Calculated properties

CuZr2N2Se2 [P2/m] by PBEsol => atomic volume 16.2 A^3/atom
K3Co2TaN4 [P-1] by r2SCAN => ΔHf -0.44 eV/atom
monoclinic Li₄MgZn₁₁In₂₀Te₈Se₃₆ [C2, no. 5] by r²SCAN+rVV10 => mass per unit volume 5.17 g/cm3, E_compound − E_competing phases 48 meV atom⁻¹, E_coh 3.17 eV/atom
tetragonal SrCaSi [P4/nmm, no. 129] by HSE06 => computed lowest direct bandgap 1.07 eV, computed energy gap including spin-orbit interaction 0.83 eV
monoclinic Na₅Ca₇Co₄N₁₂ [Pm, no. 6], neutral nitrogen monovacancy by PBEsol => change in total supercell magnetisation on introducing a vacancy -0.45 μ_B
hexagonal YPd₂Ga [P6₃/mmc, no. 194], (202̄3)-oriented surface by PBEsol => surface energy per unit area 1.47 J/m²
tetragonal Hf₂SiAs₃ [P4̄m2, no. 115] by r2SCAN => mass per unit volume 9.33 g/cm3, E_compound − E_competing phases 11 meV atom⁻¹, E_coh 5.13 eV/atom, D(EF) 0.27 per eV per atom
orthorhombic KCuZnTiSe₃S [Ama2, no. 40] by r2SCAN => ΔHf -1.09 eV/atom